| compound | case | functional | remark | surface stress along the cell's 5.08 Å edge (positive if tensile) [N/m] | surface stress perpendicular to the cell's 5.08 Å edge (positive if tensile) [N/m] | magnitude of the shear surface stress along the cell's 5.08 Å edge [N/m] |
|---|---|---|---|---|---|---|
| a free-standing (112) film of 8 cation layers cut from tetragonal (P42/nmc) ZrO2 | indexed on a 3.6 × 3.6 × 5.2 Å cell, with 3 × (O replaced by NH) on each face per 37 Å² cell | r²SCAN+rVV10 | not checked against measurements | -3.25 | 7.26 | 0.03 |